Computed values

| formula | symmetry | system | functional | remark | net spin moment of the cell [μB] | largest spin moment on one atom [μB] |
|---|---|---|---|---|---|---|
| double perovskite Sr2AlTaO6 | Fm-3m, cubic | lutetium incorporated on the tantalum sublattice (Lu_Ta), 1 in 4 | PBEsol | doubtful: the moment doesn't fit the electron count, so bands are partly filled on this k-mesh | 1.333 | 0.086 |